ordered Zn₀.₈₇₅Hg₀.₁₂₅Se₀.₈₇₅Te₀.₁₂₅ [#156], +2% uniaxial strain along [0001], other dimensions held by DFT-HSE06 → calculated direct band gap 0.949 eV, E_strained − E_unstrained 3.135 meV/atom, uniaxial stress σ (positive in tension) 2.206 GPa
Bi4In4Se8TeS3 [Pm] by r²SCAN0 → calculated Eg 1.69 eV
Rh₄CuAl₃ [#166], -0.5% uniaxial strain along [1-100] by DFT-PBEsol → volume per atom 12.9 A^3/atom
AgBi₂PSe₂ [#119] by DFT-r2SCAN → volume per atom 32.6 A^3/atom
KU₂Te₆ [#71], +0.75% uniaxial strain along [001] by PBEsol+SOC → N(E) within ~0.2 eV of EF 1.323 states/eV per atom, maximum site-projected spin moment 1.597 μ_B, maximum magnitude of the site-projected orbital moment 2.297 μ_B
GaBNP [#12] by HSE03 → calculated Eg 1.89 eV
Cs₂GaH₄F [#123], on the lattice of Cs2AlH4F by DFT-r2SCAN → strong-absorption onset (α = 10 μm⁻¹) 4.029 eV, R(589 nm) 8.395 %, n(589 nm) 1.816, optical extinction coefficient at a wavelength of 589 nm 0.001, n(193 nm) 1.769, optical extinction coefficient at a wavelength of 193 nm 0.635
rhombohedral bismuth, +1.5% uniaxial strain along [11-20], other dimensions held by DFT-r2SCAN → mean nearest-neighbour distance 3.082 angstrom, shortest Bi–neighbor distance in the first coordination shell 3.082 angstrom, longest Bi–neighbour distance in the first coordination sphere 3.665 angstrom